Computed values

According to PBEsol ΔSCF on r2SCAN+rVV10 geometries, a surface Mo atom (bonded to H and 10 Mo, and to C of the adsorbate; level with the adsorbate-free surface's top heavy atom) beside reacted SiMe3(NMe2) (split into C4H12NSi (on Mo) and CH3 (on Mo)) on adsorbate-free Mo(110) (at a coverage of 0.89/nm²) (remark: its lab check passed, but had no case like this; other products may be lower) has a Mo 3d5/2 binding energy (referenced to the Fermi level, calibrated to one measured line) of 227.76 eV and a Mo 3d5/2 BE shift from the substrate signal of -0.14 eV.